At the HSE level, Se on Sn's site in free-standing monolayer 1T-SnSe2 (remark: the defect holds the carrier little better than the perfect sheet does; one charge is never the lowest in HSE06 (negative U); such values missed their lab check) shows a (0/+1) charge transition level above the VBM of -0.18 eV, a (0/+1) charge transition level below the CBM of 1.70 eV and a defect level ε(+1/0) with respect to the vacuum level of -6.76 eV. According to scalar-relativistic Hartree-Fock, an isolated pair of neutral Cu and Ir atoms (lowest electronic state found, head-on collision, by centre-of-mass energy) (remark: not checked against measurements; lacks spin-orbit coupling, which matters here) has a minimum interatomic separation R_min in a collision at 1 eV of 2.065 Å, a minimum interatomic separation R_min in a collision at 3 eV of 1.887 Å, a minimum interatomic separation R_min in a collision at 10 eV of 1.633 Å, a minimum interatomic separation R_min in a collision at 30 eV of 1.371 Å and a minimum interatomic separation R_min in a collision at 100 eV of 1.098 Å. At the r2SCAN+rVV10 level, PhSH adsorbed on bare RuO2(110) (coverage 0.85 per nm², reacted: split into C6H5S (on Ru) and H (on O), 1 S-H bond opened) (remark: this method missed its lab check; the slab's magnetism is unchecked; the slab's magnetism is probably much exaggerated; other products may be lower) shows a ΔE_ads, reactive, from the gas phase (exothermic < 0) of -2.96 eV. According to DD-r2SCAN, a rhodium atom occupying a zirconium lattice site in monoclinic ZrO2 (space group No. 14) (overall spin moment 1 μB when the defect charge is -4, 0 μB when it is -5, metastable arrangement when it is -4) (remark: one charge is never the lowest (negative U); it has rearranged away from the named sites) has a total mass-weighted distortion ΔQ (-4/-5) of 7.27 amu^½ Å and a largest single-atom relaxation between charge states -4 and -5 of 0.69 Å. According to RPBE//rev-vdW-DF2, H2O/Si-terminated CoSi2(111) with an O precoverage of 10.8 nm⁻² (A = 1.12 nm²) (remark: the same calculation in rev-vdW-DF2 missed its lab check on clean surfaces; the surface itself rearranges; the layer rearranges into a lower form than its reference; the layer has a lower arrangement that the search missed; may include a further rebuilding of the surface) has an energy of adsorption (negative = exothermic) of -0.44 eV and a ΔE_ads relative to the clean surface (positive = weaker adsorption) of -0.41 eV. According to transition-state theory on HSE06-D3(BJ)//r2SCAN+rVV10, bis(ethylcyclopentadienyl)ruthenium adsorbed on a full inhibitor layer of dichlorodimethylsilane (bound by SiMe2Cl2 + H* → SiC2H6Cl* + HCl; 2.8 per nm²) on a-SiO2 (4.1 OH/nm²) (1.45 nm² supercell, gas pressure 10 Pa) (remark: not checked against measurements; one patch of a glass that a learned potential made; the slab has a lower form; with estimated vibrations) has a log10 of the fractional coverage of physisorbed or chemisorbed intact molecules in equilibrium with the gas at 250 °C, not counting reactions of -8.6. At the transition-state theory on rev-vdW-DF2//r2SCAN+rVV10 (no better than guessing on published processes) level, the initial uptake of MoCl5 after the inhibitor (dimethylamino)trimethylsilane (100 Pa; a full layer wherever it stays) on bare Mo(110) versus amorphous SiO2 with 4.1 OH per nm² (precursor at 10 Pa) (remark: this method missed its lab check on sticking probabilities; first steps on ideal surfaces, not a film's selectivity; one patch of a glass that a learned potential made; the slab has a lower form; this approach missed its lab check on selectivity; uptake on Mo(110) may be too high) shows a log10 of the uptake rate ratio of Mo(110) to SiO2 at 250 °C of 17.3. According to binary-encounter-Bethe (BEB) theory on Hartree-Fock orbitals with an ωB97M-V threshold, gaseous GaMe(NEt2) (name: (diethylamido)(methyl)gallium) (remark: not checked against measurements) has a total electron ionization (EI) cross-section maximum of 19.0 Å² and an electron kinetic energy at the ionisation cross-section peak (E_peak) of 74 eV. At the PBEsol + defect scattering theory level, W on Al's site in Al5W (space group P6322) (the 2d Al site) (remark: not checked against measurements; only the initial slope, as a whole at.% may add far less) shows a Δρ_0,avg/c in the dilute limit of 73.4 μΩ cm per at.%. According to r2SCAN+rVV10//rev-vdW-DF2, an adlayer of CH3 on Ru(10-11) (0.93 nm² cell) (remark: at best metastable in rev-vdW-DF2; a forced packing, past saturation) has an integral adsorption energy per adsorbate at 11.9 nm⁻² (negative if bound) of -1.57 eV and an integral adsorption energy per adsorbate at 13.0 nm⁻² (negative if bound) of -1.38 eV. At the HISS + transition-state theory with a kT/h prefactor level, vacant O site near the boundary between non-crystalline HfO2 and non-crystalline InGaZn4O7 (0.2 Å into the amorphous HfO2 from interface 1, total charge +2, reaction: H in the O vacancy + H on a nearby anion → the vacancy + H2) (remark: one path at one site in one model; may include a change elsewhere in the stack; not checked against measurements) shows a lg(k_f/s⁻¹), ZPE-corrected, at 125 °C of 0.0, a lg(k_f/s⁻¹), ZPE-corrected, at 400 °C of 5.5, a base-10 logarithm of the reverse rate constant (s⁻¹) including zero-point energy at 125 °C of -4.3 and a base-10 logarithm of the reverse rate constant (s⁻¹) including zero-point energy at 400 °C of 2.9. According to PBE0-D3(BJ)//ωB97X-D3(BJ), the gas-phase ion-pair formation e⁻ + TiCl3(NHMe) → TiCl2(NHMe)⁺ + Cl⁻ + e⁻ (remark: not checked against measurements) has a thermodynamic threshold (T = 0 K) of 8.31 eV. At the LAK + defect scattering theory level, off-center N on Ir's site in IrAl (space group Pm-3m) (remark: not checked against measurements; may not be converged with the cell's size; spin-orbit coupling would change it) shows a residual resistivity increase per at.% of defects, dilute limit of 20.7 μΩ cm per at.%. According to r²SCAN, Si migration by the vacancy mechanism in beta-Ga2O3 (space group C2/m) (path: the lowest for long-range travel within one plane, on Ga's site, paired with a vacancy of Ga, charge -2) (remark: depends on the cell's size; a rival form or path lies close; not checked against measurements) has a lowest principal value of the elastic dipole difference, saddle point minus orientation-averaged ground state (positive = expansive) of -1.9 eV, a ΔP_2 (ΔP_1 ≤ ΔP_2 ≤ ΔP_3), principal values of the saddle-point elastic dipole minus the orientation-averaged ground-state dipole, positive = expansive of 2.5 eV and a max. principal value of the migration dipole tensor, transition state minus orientational average of the ground state (> 0 for expansion) of 11.7 eV. According to RPBE//rev-vdW-DF2, the formation of surface-bound Mo(N(CH3)2)3 and N(CH3)2 fragments from adsorbed Mo(N(CH3)2)4 on the (110) face of Mo3Si terminated by Si atoms (remark: no saddle was found on the path) has a maximum energy along the proposed reaction path, relative to the gas-phase reactant of 0.44 eV. According to r²SCAN, O_i defect in amorphous In-Ga-Zn oxide, cation ratio In:Ga:Zn = 2:1:1 (at a site where it rests at charge 0 as a peroxide ion, with O bonded to Zn at 2.06 Å, In at 2.18 Å, In at 2.40 Å, and O bonded to In at 2.16 Å, In at 2.19 Å, Zn at 2.28 Å, Fermi level at the conduction band minimum, against ½O2) (remark: a learned potential made the glass; not checked against measurements, and a related check on crystals missed; one site in one model) has a formation energy of the defect in the 0 charge state of 0.85 eV and a formation energy of the defect in the -2 charge state of -0.55 eV. According to HSE06 on r2SCAN geometries, the metal with the most spin at an O vacancy (charge +1) in amorphous In-Ga-Zn oxide (In:Ga:Zn = 10:1:1) (remark: not checked against measurements; a learned potential made the glass; this method's Ga and In couplings were 30 to 70% too small in two measured radicals; the isotropic part lacks core polarization; such forms are almost never the stable ones; some sites may ionize in a larger cell; some sites ionize in HSE06) has an isotropic ¹¹⁵In hyperfine coupling (mean over 6 sites where that is In) of 2980 MHz, a minimum isotropic ¹¹⁵In hyperfine coupling constant among 6 sites where that atom is In of 1599 MHz, a maximum ¹¹⁵In a_iso across the 6 sites where that metal is indium of 4819 MHz, a scatter (1σ) of the isotropic ¹¹⁵In hyperfine coupling (over 6 sites where that is In) of 1136 MHz, an isotropic ¹¹⁵In hyperfine coupling (mean over the 3 sites where it's bonded to 3 O) of 3821 MHz and an isotropic ¹¹⁵In hyperfine coupling (mean over the 3 sites where it's bonded to 4 O) of 2139 MHz. At the CCSD(T)//ωB97X-D3(BJ) level, the gas-phase dissociative ionization e⁻ + ZrCpCl → ZrCp⁺ + Cl + 2 e⁻ (remark: not checked against measurements) shows a thermodynamic threshold (T = 0 K) of 11.10 eV. According to r2SCAN+rVV10, the reaction ZrCl4 → ZrCl3* + Cl* on a-HfO2 (6.7 OH/nm²) (supercell area of 1.19 nm²) (remark: not checked against measurements; one patch of a glass that a learned potential made) has a final-state energy with products adsorbed, relative to reactants at infinite separation of -2.29 eV. According to r²SCAN, an O atom (bonded to 2 In and 1 Zn; 2.90 Å from the defect) (the higher in shift of 2 such) at an O vacancy (charge 0; the missing O was bonded to 1 In, 2 Ga and 1 Zn; nearest metals In at 1.2 Å, Ga at 1.7 Å, Ga at 2.3 Å, Zn at 2.6 Å and In at 3.6 Å) in a-InGaZnO4 model prepared by cooling at 270 K/ps (remark: not checked against measurements; a learned potential made the glass; with the core hole its sign may differ) has an initial-state O 1s core-level binding energy shift relative to the O average in the defect-free film of -0.02 eV and an O 1s BE shift (initial state only, same atom, defective minus pristine) of 0.15 eV. According to B3LYP-D4/C-PCM, the first intermediate in the aqueous oxidation of the Ge-Ge bond of GeF3-GeH3 (a cluster model of germanium) by peracetic acid (3 further explicit waters, etchant at 1 mol/L, multistep oxidation; at this point: with the bond broken and nothing in its place) has an interatomic distance r(Ge-Ge) for the bond to the departing group of 6.822 Å. According to DD-RSH-CAM, Si on Ca's site in CaF2 (space group Fm-3m) (remark: the host's gap may be too wide) has a (0/+2) charge transition level above the VBM of 9.52 eV, a (0/+2) charge transition level below the CBM of 3.82 eV, a (−1/0) charge transition level above the VBM of 10.57 eV, a (−1/0) charge transition level below the CBM of 2.78 eV, a (−4/−3) charge transition level above the VBM of 12.17 eV and a (−4/−3) charge transition level below the CBM of 1.17 eV. According to ωB97M-V//ωB97X-D3(BJ), the reaction MgBr(OH)⁺(g) → MgBr⁺(g) + OH(g) (remark: not checked against measurements) has a 0 K dissociation energy of 1.81 eV. At the PBEsol ΔSCF on r2SCAN+rVV10 geometries level, a Si atom (in Cl4Si2; bonded to Cl and Si, and to 2 N of the surface) of the adsorbed product of the step N-H* + N-Si(SiCl3)Cl2* → (N)2Si(SiCl3)Cl* + HCl (earlier: Si2Cl6 binds at N-H and loses Cl as HCl; SiCl3 = trichlorosilyl) on β-Si3N4(0001) with 6.0 NH2 and 6.0 NH per nm² (coverage 0.67 per nm²) (remark: its lab check passed, but had no case like this; the product may have lower forms) shows a Si 2p3/2 binding energy (referenced to the vacuum level of the adsorbate-free surface, calibrated to one measured line) of 104.90 eV and a binding energy offset of the silicon 2p3/2 photoemission peak from the substrate's own peak of 0.35 eV. At the HSE06 ΔSCF on r2SCAN geometries level, a Zn atom (neighbours O at 1.90, 1.90 and 1.96 Å; nearest metal Zn at 2.74 Å; 2.41 Å from the defect) at an O vacancy (charge +2; the missing O was bonded to 1 In, 1 Ga and 1 Zn; nearest metals Zn at 2.4 Å, In at 2.9 Å, Ga at 3.2 Å, Ga at 3.3 Å and Ga at 3.4 Å) in amorphous indium gallium zinc oxide with an atomic ratio of In:Ga:Zn = 1:3:2 (remark: not checked against measurements; a learned potential made the glass; without the cell's charged background, about 0.2 eV higher per unit of positive charge) shows a Zn 2p core-level binding energy shift relative to the Zn average in the defect-free film of 0.98 eV. According to RPBE, interstitial B at the (211) twin boundary in C11b WSi2 (one solute atom per 0.85 nm²) (remark: not checked against measurements) has a Rice-Wang change in cleavage work per impurity atom (negative when embrittling), impurity left in place on cleavage of -0.35 eV. At the RPBE level, substitutional rhodium in face-centered cubic Ag (remark: the same calculation in PBEsol missed its lab check) shows a triply degenerate eigenvalue of the elastic dipole tensor (> 0 for dilatation of the crystal) of -2.8 eV. According to HSE, an O vacancy in the interfacial region of orthorhombic Hf0.5Zr0.5O2(100) on amorphous SiO2 (5.9 Å into orthorhombic Hf0.5Zr0.5O2 from interface 1, site bonded to 1 Hf + 2 Zr) (remark: one site in one model; this method missed its lab check) has an E_t − E_V (-1/-2, o-Hf0.5Zr0.5O2) of 5.14 eV, a transition level below conduction band of orthorhombic Hf0.5Zr0.5O2 (-1/-2) of 0.43 eV, a (-1/-2) charge transition level above the a-SiO2 VBM of 5.79 eV and a CTL (-1/-2) depth below the a-SiO2 CBM of 1.69 eV. According to r²SCAN, H_i defect in amorphous In-Ga-Zn oxide, cation ratio In:Ga:Zn = 1:1:2 (162-atom supercell, sample 6) (remark: a learned potential made the glass; the activation energy is too high, to judge by measurements) has a minimax barrier for long-range diffusion starting at the lowest-energy site, charge state +1 of 1.33 eV. At the optB88-vdW//rev-vdW-DF2 level, CH2C(O)CHC(CH)O(ads) → CH2C(O)CHC(C)O(ads) + H(ads) on the Mo(111) surface (remark: the same calculation in rev-vdW-DF2 missed its lab check) shows an intrinsic activation energy of the surface step, from the adsorbed reactant of 0.46 eV. According to r2SCAN with semicore states, an O atom (bonded to 2 In and 2 Ga at 1.88 to 2.36 Å) in amorphous indium gallium zinc oxide with an atomic ratio of In:Ga:Zn = 2:2:1 (defect-free, melt-quenched sample 6) (remark: such values missed their lab check; a learned potential made the glass) has an oxygen-17 quadrupolar coupling C_Q of -4.00 MHz. At the scalar-relativistic r2SCAN level, an isolated pair of neutral Ir and Au atoms (lowest electronic state found, positive if the Au end is positive) shows a dipole moment at R = 1 Å of 0.87 D, a dipole moment at R = 1.1 Å of 0.31 D, a dipole moment at R = 1.2 Å of -0.76 D, a dipole moment at R = 1.3 Å of -1.56 D, a dipole moment at R = 1.4 Å of -0.28 D and a dipole moment at R = 1.5 Å of 0.35 D.